Calculated properties

SnS₂ (stannic sulfide), sheet
functional: HSEsol
computed bandgap energy: 2.34 eV

TaNbC2 (P-3m1)
functional: PBE
volume per atom: 11.3 Å³ per atom

tetragonal CoNiTa₄ (No. 123), m/n superlattice, m = 1, n = 1
functional: PBE
computed bandgap energy: 0.00 eV

orthorhombic ordered Ta₀.₅Nb₀.₅As₀.₅P₀.₅ (No. 44)
functional: PW91
remark: doubtful: it includes the strain energy of another functional's geometry
E_f: -0.78 eV atom⁻¹

monoclinic ordered Sn₀.₅Si₀.₂₅Ge₀.₂₅ (No. 13), m/n superlattice, m = 2, n = 2
functional: PET-OMAD-S (machine-learned potential)
Voigt–Reuss–Hill shear modulus: 18.94 GPa
aggregate Young's modulus Y (VRH): 50.49 GPa
Poisson's ratio νH in the Hill approximation: 0.333
empirical Vickers hardness estimate: 2.861 GPa
polycrystalline longitudinal elastic wave velocity vl: 3.856 km s⁻¹
isotropic aggregate VS: 1.931 km s⁻¹

tetragonal AgPb (No. 123), m/n superlattice, m = 1, n = 1
functional: EAM (force field)
remark: doubtful
incompressibility: 67 GPa

rhombohedral CoPt₂Ni₂ (No. 160)
functional: r²SCAN
remark: doubtful: it includes the strain energy of another functional's geometry
E_f: -0.04 eV atom⁻¹

rhombohedral ordered MoTe₀.₅S₀.₅Se (No. 160), m/n superlattice, m = 1, n = 1
functional: PBE+D3(BJ)
computed bandgap energy: 0.33 eV

tetragonal AgAuCu₂Sn₂ (No. 107), m/n superlattice, m = 1, n = 1
functional: LDA
remark: doubtful: it includes the strain energy of another functional's geometry
E_f: -0.04 eV atom⁻¹

TiMoSe2S2 (P-6m2), 2 + 2 superlattice
functional: rev-vdW-DF2
volume per atom: 19.6 Å³ per atom

hexagonal Co₃Ge₂ (No. 187)
functional: r2SCAN+rVV10
remark: doubtful: it includes the strain energy of another functional's geometry
E_f: -0.03 eV atom⁻¹

trigonal ScGaIn₂O₆ (No. 164), m/n superlattice, m = 2, n = 2
functional: PBEsol
volume per atom: 12.2 Å³ per atom

VMoN2 (P-6m2)
functional: PBEsol
volume per atom: 9.2 Å³ per atom

WTe₂ (tungsten(IV) telluride), sheet, two stacked monolayers, same orientation, tellurium over hollow sites
functional: rev-vdW-DF2
remark: doubtful
electron affinity (EA): 3.84 eV

tetragonal GaBIn₂P₄ (No. 115), m/n superlattice, m = 1, n = 1
functional: PBE
mass density: 4.331 g/cm3
average distance from each atom to its closest neighbor: 2.326 angstrom
length of lattice vector a: 3.818 angstrom
unit-cell parameter c: 11.41 angstrom
avg. distance from Ga to its 4 NNs: 2.358 angstrom
avg. distance from B to its 4 NNs: 2.166 angstrom

NiBr₂ (nickelous bromide), sheet, two monolayers stacked with a 180° twist, bromine above deeper-lying bromine
functional: PBE
ionization potential: 5.88 eV

monoclinic PbGePAs (No. 8)
functional: PET-OMat-S (machine-learned potential)
volume per atom: 23.1 Å³ per atom

orthorhombic V₂NbCN₂ (No. 38)
functional: LDA
remark: doubtful: it includes the strain energy of another functional's geometry
E_f: -0.96 eV atom⁻¹

trigonal ordered ReMoSSe₂.₅Te₀.₅ (No. 156), m/n superlattice, m = 2, n = 2
functional: LDA
DOS near EF (about ±0.4 eV): 0.457 states/eV per atom

rhombohedral LiBiTi₂O₆ (No. 146)
functional: MACE-MPA-0 (machine-learned potential)
volume per atom: 11.8 Å³ per atom

InTe, sheet, two layers, parallel, Te over Te
functional: PBE+D3(BJ)
electron affinity (EA): 3.96 eV

AlB2-type TiB2 (P6/mmm)
functional: PW91
DOS near EF (about ±0.4 eV): 0.133 states/eV per atom

PbSe, sheet, two layers, parallel, Pb over Se
functional: HSE06
remark: doubtful
electron affinity (EA): 5.81 eV

PbBr2, sheet, two layers, turned 180°, Br over a deeper Br
functional: rev-vdW-DF2
binding energy per unit area between the two layers: 0.161 J/m²

trigonal ScLuO₃ (No. 156)
functional: MACE-MPA-0 (machine-learned potential)
second-order elastic constant C11: 268.2 GPa
second-order elastic constant C12: 147.4 GPa
second-order elastic constant C13: 107.9 GPa
second-order elastic constant C33: 189.9 GPa
second-order elastic constant C44: 85.76 GPa
highest zone-center phonon frequency of the computed cell: 519.2 cm⁻¹

Sn2SeTe (R-3m)
functional: PBEsol
length of lattice vector a: 4.332 angstrom
unit-cell parameter c: 21.12 angstrom
mass density: 6.444 g/cm3
average distance from each atom to its closest neighbor: 3.025 angstrom
avg. distance from Sn to its 6 NNs: 3.060 angstrom

tetragonal MnFeNi₂ (No. 139)
functional: WC
DOS near EF (about ±0.4 eV): 1.171 states/eV per atom
spin polarization P close to the Fermi level: -22.69 %
largest single-site spin moment (m_max): 3.097 μ_B

tetragonal Pr₂TaSbTe₂ (No. 115), m/n superlattice, m = 1, n = 1
functional: PBEsol
largest single-site spin moment (m_max): 1.925 μ_B

monoclinic ordered Zr₀.₅Ti₀.₅Si₀.₅Ge₀.₅ (No. 6)
functional: LDA
computed bandgap energy: 0.00 eV

PtSSe, sheet, bilayer, parallel stacking, Se over Se
functional: PBE+D3(BJ)
remark: doubtful
ionization potential: 5.67 eV

monoclinic ZrSnS₄ (No. 12)
functional: PBE+D3(BJ)
DOS near EF (about ±0.4 eV): 0.117 states/eV per atom

SnSSe, sheet, bilayer, parallel stacking, Se over Se
functional: HSEsol
remark: doubtful
ionization potential: 6.92 eV